Calculated properties

| crystal | symmetry | functional | remark | top optical phonon [cm-1] |
|---|---|---|---|---|
| Zn2KRbSb2 | #164 | PET-OMat-S (machine-learned potential) | without LO-TO splitting | 191 |